## HgP2 (space group P43212, no. 96), Sb_P center (next to 2 P), 1 out of 32
DFT-HSE06 results
computed largest energy gap near the Fermi level: 1.601 eV
computed HOMO-LUMO energy gap ΔE_HL: 1.601 eV